compound	space group	method	result
tetragonal LaYbSn	I4/mmm	r2SCAN meta-GGA	V/N 32.3 Å³ per atom
orthorhombic MnPt₃Al₂	Imma	r2SCAN meta-GGA	DOS at EF 0.30 per eV per atom
VGeAs	P4/nmm	r2SCAN meta-GGA	DOS at EF 0.27 per eV per atom
cubic Rb₄AcPa₃O₁₂	Im3̄m	r2SCAN meta-GGA	magnetic moment at the Ac site 0.03 μ_B
Ni2Zn3	P4/mmm	r2SCAN meta-GGA	DOS at EF 0.42 per eV per atom
triclinic Li₄P₂O₇	P1̄	HSE06 hybrid DFT	calculated band gap 7.69 eV
monoclinic CoS₂	C2/m	r2SCAN meta-GGA	NN Co–S separation 2.21 Å; first-neighbor distance r(S–S) 2.21 Å
tetragonal PH₄I	P4/nmm	r²SCAN+rVV10	electron occupation of the 3p subshell per phosphorus atom 3.1; electron occupation of the 1s subshell per hydrogen atom 0.7; centroid of the occupied H 1s PDOS (E_VBM = 0) -5.82 eV; electron occupation of the 5p subshell per iodine atom 5.7; centroid of the occupied I 5p PDOS (E_VBM = 0) -0.62 eV